{"compound": "bixbyite indium sesquioxide", "space_group": "Ia3̄", "system": "substitutional Co impurity at the In site, In site with S₆ point symmetry, q = +1, N_unpaired = 1", "method": "GGA-PBEsol", "remark": "sensitive to a small gap between the defect's levels", "smallest eigenvalue of the on-site force-constant matrix of Co [eV/Å²]": 17.9, "on-site IFC of Co (intermediate axis) [eV/Å²]": 24.9, "largest eigenvalue of the on-site force-constant matrix of Co [eV/Å²]": 24.9}
{"compound": "zinc-blende carborundum", "system": "substitutional Co impurity at the C site, spin-1/2 defect with net charge +2, off-site Co in a vacancy-interstitial-type geometry", "method": "r²SCAN", "remark": "rough, as a distortion around the defect is nearly unstable", "smallest eigenvalue of the on-site force-constant matrix of Co [eV/Å²]": 8.5, "on-site IFC of Co (intermediate axis) [eV/Å²]": 19.6, "largest eigenvalue of the on-site force-constant matrix of Co [eV/Å²]": 22.7}
{"compound": "zinc-blende Ge₀.₅Si₀.₅", "system": "substitutional Co impurity at the Ge site, ordered cell, neutral defect with 1 unpaired spin", "method": "HSE", "remark": "rough, as its electronic state depends on the k-points", "smallest eigenvalue of the on-site force-constant matrix of Co [eV/Å²]": 9.7, "on-site IFC of Co (intermediate axis) [eV/Å²]": 9.7, "largest eigenvalue of the on-site force-constant matrix of Co [eV/Å²]": 12.5}
{"compound": "diamond-cubic Ge", "space_group": "Fd-3m", "system": "interstitial Co, charge +1, 2 unpaired electrons", "method": "GGA-PBEsol", "remark": "the host's gap nearly or wholly closes in this functional; sensitive to a small gap between the defect's levels", "onsite force constant Φ_ii of the cobalt atom along any direction [eV/Å²]": 2.0}